Calculations on neutral antisite Cd on the Ni sublattice (CdNi) in NiCdF6 in R-3, #148 (32-atom supercell) with DFT (PBEsol) yield a net spin moment of the cell of 2.001 μB and a largest spin moment on one atom of 0.277 μB.